- CaRh2PdB (P4/mmm): r2SCAN meta-GGA d ln M/d ln V 1.45, incompressibility K 157 GPa
- C13H15N5O2S (P-1): r²SCAN+rVV10 calculated minimum direct band gap 3.14 eV